DFT results

crystal	symmetry	system	functional	remark	result
4H-SiC	P63mc	Sc on Si's site next to Si on C's site, 4H polytype, charge 0, spin 1/2, on the quasi-cubic site of C and the quasi-cubic site of Si, about C3v symmetry, nucleus: C with 4 Si at 1.86 to 1.89 Å, 3.18 Å from the atom with the most spin, mean of 6 alike	r²SCAN on HSE06 geometries	-	Voronoi spin population of the atom -0.001 electrons
tetragonal STO	-	substitutional Au impurity at the Ti site, charge -2, spin 1/2, about C1 symmetry, nucleus: Ti with 6 O at 1.84 to 2.09 Å, 3.92 Å from the atom with the most spin	PBEsol on HSE06 geometries	this charge is never the stable one; some of the distortion may be the host's own	Voronoi spin population of the atom 0.025 electrons
HZO (HfZrO4)	No. 7	F-F pair (F_O–F_O), polar orthorhombic phase, Hf and Zr in alternate (001) planes, charge -1, spin 1/2, on the O site with 1 Hf and 2 Zr at a mean 2.11 Å and the O site with 1 Hf and 2 Zr at a mean 2.11 Å, about C1 symmetry, nucleus: Hf with 7 O at 2.04 to 2.26 Å, 5.79 Å from the atom with the most spin	DD-PBE0 on HSE06 geometries	this charge is never the stable one	Voronoi spin population of the atom 0.006 electrons
silicon-I	-	Pt-Sb pair (Pt_Si–Sb_Si), charge 0, spin 1/2, about Cs symmetry, nucleus: Si with 3 Si at 2.33 to 2.35 Å and 1 Sb at 2.53 Å, 4.07 Å from the atom with the most spin	DD-PBE0 on HSE06 geometries	-	Voronoi spin population of the atom 0.033 electrons
monoclinic hafnia	No. 14	Ba-Li pair (Ba_Hf–Li_i), charge 0, spin 1/2, about C1 symmetry, nucleus: Hf with 7 O at 2.00 to 2.35 Å, 2.13 Å from the atom with the most spin	HSE06 hybrid DFT	this charge is never the stable one	Voronoi spin population of the atom -0.003 electrons; d-projected spin magnetization within the atom's PAW sphere -0.003 electrons
2H-aluminum nitride	-	Ge-Y pair (Ge_Al–Y_Al), charge 0, spin 1/2, about C1 symmetry, nucleus: Y with 5 N at 2.16 to 2.93 Å, part of the defect, 2.92 Å from the atom with the most spin	PBEsol on HSE06 geometries	this charge is never the stable one	Voronoi spin population of the atom 0.102 electrons
A-type lanthana	-	substitutional Zn impurity at the La site, charge +1, spin 1, about Cs symmetry, nucleus: La with 7 O at 2.30 to 2.70 Å, 2.7 Å from the atom with the most spin, mean of 2 alike	r²SCAN on HSE06 geometries	a lower, rearranged state exists	Voronoi spin population of the atom 0.010 electrons
m-zirconium dioxide	-	Cl-Nb pair (Cl_O–Nb_Zr), charge -1, spin 1/2, on the O site with 3 Zr at a mean 2.09 Å, about C1 symmetry, nucleus: Nb with 6 O at 2.12 to 2.34 Å and 1 Cl at 2.39 Å, part of the defect and with the most spin	HSE06 hybrid DFT	-	Voronoi spin population of the atom 0.852 electrons; s-orbital spin population in the atom's PAW sphere 0.005 electrons; net p-electron spin within the atom's projector augmented-wave sphere 0.008 electrons; d-projected spin magnetization within the atom's PAW sphere 0.807 electrons
diamond (carbon)	-	As-Mg pair (As_C–Mg_C), charge 0, spin 1/2, about C3v symmetry, nucleus: C with 4 C at 1.54 to 1.57 Å, 3.4 Å from the atom with the most spin, mean of 3 alike	r²SCAN on HSE06 geometries	-	Voronoi spin population of the atom 0.007 electrons
β-gallium(III) oxide	No. 12	substitutional Au impurity at the Ga site, charge -1, spin 1/2, on the Ga site with 6 O at a mean 2.00 Å, about C1 symmetry, nucleus: Au with 5 O at 2.09 to 2.42 Å, part of the defect and with the most spin	DD-PBE0 on HSE06 geometries	-	Voronoi spin population of the atom 0.590 electrons
zircon-type hafnium silicate	-	Si-vacancy pair (Si_Hf–V_O), charge +1, spin 1/2, about Cs symmetry, nucleus: Si with 3 O at 1.62 to 1.63 Å, with the most spin	r²SCAN on HSE06 geometries	this charge is never the stable one	Voronoi spin population of the atom 0.586 electrons
cubic gallium arsenide	-	substitutional Mn impurity at the Ga site, charge -1, spin 5/2, about Td symmetry, nucleus: Mn with 4 As at 2.51 Å, part of the defect and with the most spin	PBEsol on HSE06 geometries	-	Voronoi spin population of the atom 4.380 electrons
zinc-blende SiGe	No. 216	interstitial Zn atom, an ordered alloy, charge +1, spin 1/2, about Td symmetry, nucleus: Ge with 4 Si at 2.40 to 2.41 Å, 4.9 Å from the atom with the most spin, mean of 4 alike	HSE06 hybrid DFT	-	Voronoi spin population of the atom 0.040 electrons; s-orbital spin population in the atom's PAW sphere 0.008 electrons; net p-electron spin within the atom's projector augmented-wave sphere 0.020 electrons